First-principles data

Crystal	Symmetry	Functional	Result
ScCu2AlO4	P-3m1	PBE	volume 11.7 Å³/atom
In2AlP3	P-3m1	PBEsol	formation energy -0.11 eV/atom